Simulation summary

Compound, Space group, System, Theory, Remark, Result
HfMoPt4Si6, "Pm, no. 6", -, PBEsol+DMFT, -, largest lasting magnetic moment of any d shell in the paramagnetic regime 0.000 Bohr magnetons; maximum instantaneous local moment of a d shell 1.687 Bohr magnetons
Co3Cu3S8, R-3m, "Fe substituting for Cu (6-fold site), 1 in 6", GGA-PBEsol, -, length of lattice vector a 6.619 angstrom; c-axis length 16.30 angstrom; mean dopant-site bond length (CN = 6) 2.232 angstrom; change in average atomic volume -1.039 %
VPt2Pd, P4/mmm, -, GGA-PBEsol, -, "near-Fermi-level density of states (DOS, window half-width ≈ 0.4 eV) 1.003 states/eV per atom; spin polarization P close to the Fermi level 68.56 %; largest single-site spin moment (m_max) 1.353 Bohr magnetons"
Y3ScC2Se2 (11-20) surface, "P3m1, no. 156", 5.5 Å thin film, PET-MAD-S 1.6 (machine-learned potential), -, surface formation energy 1.5 J m-2
AgSbO2, P21/m, -, SevenNet-l3i5 (machine-learned potential), -, G_VRH 10.24 GPa; VRH-averaged elastic modulus E 27.00 GPa; Γ-point frequency of the computational cell's topmost phonon branch 623.5 cm-1; Poisson's ratio (Voigt–Reuss–Hill average) 0.319; longitudinal sound velocity vl (polycrystalline) 2.567 km s⁻¹; transverse sound velocity vt of the polycrystalline aggregate 1.324 km s⁻¹
Y4ScP5, "I4/m, no. 87", "neutral Li in an interstitial position (Li_i), relative to the pure elements, supercell of 30 atoms", PET-OMat-S (machine-learned potential), -, formation energy E_f 0.4 eV
Cr2NiB2 (100) surface, "Immm, no. 71", 10.6 Å thin film, TM, doubtful: it includes the strain energy of another functional's geometry, surface formation energy 4.4 J m-2
γ-LiFeO2, I41/amd, "(001) surface, 4.1 Å film", r²SCAN, -, mean nearest-neighbor separation 2.018 angstrom; slab thickness d between the centres of the outermost atoms 2.324 angstrom; shortest interatomic distance d_min 1.995 angstrom
Ca2LaSbO6, P21/c, -, HSE, -, shortest interatomic distance d_min 1.973 angstrom
hcp Ni, P63/mmc, "Mn substituting for Ni, 1 in 36", r2SCAN+rVV10, doubtful: it includes the strain energy of another functional's geometry, substitution energy -0.9 eV
ScHfZrTi5, Amm2, -, MACE-MPA-0 (machine-learned potential), -, "G_VRH 37.02 GPa; VRH-averaged elastic modulus E 99.37 GPa; Γ-point frequency of the computational cell's topmost phonon branch 194.2 cm-1; E_mix (ref. ScHfZr6 and ScHfTi6, both Amm2) 7.263 meV atom⁻¹; Poisson's ratio (Voigt–Reuss–Hill average) 0.342; longitudinal sound velocity vl (polycrystalline) 5.080 km s⁻¹"
FeRhCu2 (100) surface, "I-4m2, no. 119", 5.5 Å thin film, HSEsol, -, calculated bandgap energy 0.0 eV
TiMoN2, "P-3m1, no. 164", -, r²SCAN, -, length of lattice vector a 2.862 angstrom; c-axis length 5.544 angstrom
ordered SrAg2In1.5Al0.5, "P-4m2, no. 115", "neutral Ag self-interstitial (Ag_i), relative to the pure elements, supercell of 30 atoms", HSE, doubtful: it includes the strain energy of another functional's geometry, formation energy E_f 1.0 eV
NaBGeO4, "I-4, no. 82", "Zn at the Na position (Zn_Na), 1 out of 8", HSE, -, calculated largest energy gap near the Fermi level 5.635 eV; calculated HOMO-LUMO gap 0.000 eV
CdAc2O4, "Fmmm, no. 69", -, r²SCAN, -, volume 17 Å³/atom
La4MnOS6, "P63mc, no. 186", "neutral S-site vacancy (V_S) (5-fold site), relative to the pure elements, supercell of 24 atoms", GGA-PBEsol, not the ground state, formation energy E_f 3.3 eV
HfTi2VO8, "Cm, no. 8", "neutral Ti-site vacancy (v_Ti) (6-fold site), relative to the pure elements, supercell of 36 atoms", GGA-PBEsol, -, formation energy E_f 9.1 eV
AgInZrTe3 (010) surface, "P21/m, no. 11", 4.1 Å thin film, GGA-PBEsol, -, calculated minimum direct band gap 1.017 eV
Sr3VN3, "Cmcm, no. 63", "neutral vanadium-site vacancy (v_V), calculated in a cell of 28 atoms", r²SCAN, -, net magnetic moment of the simulation cell (spin only) 3 Bohr magnetons; largest single-site spin moment (m_max) 0.519 Bohr magnetons
HoB12, Fm-3m, -, mBEEF, -, "near-Fermi-level density of states (DOS, window half-width ≈ 0.4 eV) 0.267 states/eV per atom; spin polarization P close to the Fermi level -74.77 %; largest single-site spin moment (m_max) 3.767 Bohr magnetons"
Cs2AgCl (001) surface, "Cmcm, no. 63", 9.8 Å thin film, HSE, -, ionisation energy 2.0 eV
AuAgBiSe3, "P21/m, no. 11", -, GGA-PBEsol, -, Debye temperature from elastic constants 119.1 K
BaTiO3, "Amm2, no. 38", "Cr at the Ti position (Cr_Ti), 1 out of 8", r2SCAN+rVV10, -, net magnetic moment of the simulation cell (spin only) 2 Bohr magnetons; largest single-site spin moment (m_max) 1.724 Bohr magnetons